DFT results

[DFT-PBEsol] MgHgZn2Te4 (P-4m2): hole mass (harmonic mean over directions) = 0.157 m_e
[DFT-PBE] ZrTi3O8 (P2/m), +1.5% biaxial strain in the (100) plane: hole mass (harmonic mean over directions) = 2.305 m_e, energy relative to the unstrained cell = 4.575 meV/atom, mean in-plane stress, positive in tension = 4.523 GPa